Compound & Space group & Theory & Density of states within about 0.2 eV of the Fermi level [states/eV per atom] \\
\hline
Pd$_{3}$Ag$_{2}$Bi & Cmmm & revTPSS & 0.390 \\